First-principles data

LaNiAuAl2 in #129
functional: r2SCAN meta-GGA
5d orbital population per Au atom (occupied states): 9.5
occupied Au 5d band centre relative to EF: -5.50 eV
3p orbital population per Al atom (occupied states): 2.3
occupied Al 3p band centre relative to EF: -2.86 eV

UI3Cl in #12
functional: r2SCAN+rVV10
6d orbital population per U atom (occupied states): 2.3
5f orbital population per U atom (occupied states): 2.9
band center ε_5f − E_VBM of occupied U states: -0.64 eV
5p orbital population per I atom (occupied states): 5.1
band center ε_5p − E_VBM of occupied I states: -1.93 eV
3p orbital population per Cl atom (occupied states): 5.2

MnCu8Ga2 in #12
functional: r2SCAN meta-GGA
3d orbital population per Mn atom (occupied states): 5.6
occupied Mn 3d band centre relative to EF: -3.37 eV
3d orbital population per Cu atom (occupied states): 9.7
occupied Cu 3d band centre relative to EF: -3.40 eV
4s orbital population per Ga atom (occupied states): 1.3
occupied Ga 4s band centre relative to EF: -7.15 eV

La2MnCo2 in #71
functional: r2SCAN meta-GGA
5d orbital population per La atom (occupied states): 2.5
occupied La 5d band centre relative to EF: -1.89 eV
4f orbital population per La atom (occupied states): 0.2
occupied La 4f band centre relative to EF: -1.25 eV
3d orbital population per Mn atom (occupied states): 5.6
occupied Mn 3d band centre relative to EF: -2.58 eV

Sc3AsS in #62
functional: r2SCAN meta-GGA
3d orbital population per Sc atom (occupied states): 2.0
occupied Sc 3d band centre relative to EF: -2.15 eV
4s orbital population per As atom (occupied states): 1.5
occupied As 4s band centre relative to EF: -11.69 eV
4p orbital population per As atom (occupied states): 4.1
occupied As 4p band centre relative to EF: -3.61 eV

TlZnPO4 in #4
functional: r2SCAN meta-GGA
3p orbital population per P atom (occupied states): 1.1
band center ε_3p − E_VBM of occupied P states: -5.23 eV
2p orbital population per O atom (occupied states): 5.1
band center ε_2p − E_VBM of occupied O states: -2.97 eV

Rb3AsS3 in #198
functional: r2SCAN+rVV10
4p orbital population per Rb atom (occupied states): 6.0
band center ε_4p − E_VBM of occupied Rb states: -10.38 eV
4s orbital population per As atom (occupied states): 1.7
band center ε_4s − E_VBM of occupied As states: -10.24 eV
4p orbital population per As atom (occupied states): 2.9
3p orbital population per S atom (occupied states): 5.0

HfTiAs in #139
functional: r2SCAN meta-GGA
5d orbital population per Hf atom (occupied states): 3.2
occupied Hf 5d band centre relative to EF: -2.65 eV
3d orbital population per Ti atom (occupied states): 3.1
occupied Ti 3d band centre relative to EF: -1.51 eV
4s orbital population per As atom (occupied states): 1.4
occupied As 4s band centre relative to EF: -12.41 eV

La2RuRh4B4 in #69
functional: r2SCAN meta-GGA
5d orbital population per La atom (occupied states): 2.0
occupied La 5d band centre relative to EF: -3.04 eV
4f orbital population per La atom (occupied states): 0.2
occupied La 4f band centre relative to EF: -2.19 eV
4d orbital population per Ru atom (occupied states): 7.2
occupied Ru 4d band centre relative to EF: -2.61 eV

La5Sc4In4 in #87
functional: r2SCAN meta-GGA
5s orbital population per In atom (occupied states): 1.2
occupied In 5s band centre relative to EF: -5.42 eV
5p orbital population per In atom (occupied states): 2.6
occupied In 5p band centre relative to EF: -1.24 eV

Nb8W in #139
functional: r2SCAN meta-GGA
4d orbital population per Nb atom (occupied states): 4.2
occupied Nb 4d band centre relative to EF: -1.70 eV
5d orbital population per W atom (occupied states): 4.9
occupied W 5d band centre relative to EF: -1.97 eV

YPd3Pt2 in #166
functional: r2SCAN meta-GGA
4d orbital population per Y atom (occupied states): 2.0
occupied Y 4d band centre relative to EF: -3.16 eV
4d orbital population per Pd atom (occupied states): 9.3
occupied Pd 4d band centre relative to EF: -2.63 eV
5d orbital population per Pt atom (occupied states): 9.0
occupied Pt 5d band centre relative to EF: -3.00 eV